First-principles data

Pb2GeO4 in I4/mmm, at 16 GPa
functional: PBEsol
volume: 12.2 A^3/atom

MgMoF6 in P-31c, +1.6% biaxial strain in the (0001) plane, other dimensions held
functional: HSE12s
theoretical band gap: 2.78 eV

CuAgAl2Te4 in P1, no. 1
functional: HSE06
theoretical min. direct gap: 0.788 eV

SnFI in Pnma, no. 62
functional: HSE06
theoretical band gap: 2.94 eV

Au2ZnSiSe4 in Pmn21, no. 31, -1% uniaxial strain along [001]
functional: LDA
theoretical band gap: 0.85 eV

Ga6AsP5 in R3, no. 146
functional: HSE06
theoretical min. direct gap: 2.055 eV

FeCoNi6 in Cmcm, no. 63, +0.5% biaxial strain in the (010) plane
functional: PBEsol
average DOS within approximately ±0.4 eV of the Fermi level: 1.102 states/eV per atom
electron spin polarization in an energy window around EF: -65.45 %
max. atomic spin moment ms: 2.826 Bohr magnetons
E_strained − E_unstrained: 0.404 meV atom⁻¹
average in-plane stress (tensile positive): 1.295 GPa

Ge5SSe2Te2 in R-3m, no. 166
functional: MACE-MPA-0 (machine-learned potential)
volume: 23.8 A^3/atom

Mg2PbCl6 in P-31m, no. 162, +1.5% biaxial strain in the (0001) plane
functional: RS-DDH
theoretical min. direct gap: 6.219 eV

Pt3Ir2Co5 in P3m1, +1.5% biaxial strain in the (0001) plane
functional: r2SCAN
ε⊥ (normal to the (0001) plane): -1.327 %

BaTiO3 in Amm2, no. 38, +5.4% shear strain between [001] and [010]
functional: PBEsol+D3(BJ)-ATM
remark: doubtful
mh* (harmonic average over directions): 1.186 m0
E_strained − E_unstrained: 5.450 meV atom⁻¹
shear component of the stress tensor: 3.051 GPa

BiVAs2 in R3m, no. 160
functional: mBEEF
average DOS within approximately ±0.2 eV of the Fermi level: 0.950 states/eV per atom
avg. Fermi velocity vF: 3.641 10⁵ m/s